Computed values

Task: estimate the DFT (PBEsol) result for manganese(II) oxide in P42/mmc (remark: not the ground state).
Answer: magnetic moment 1.61 μB per atom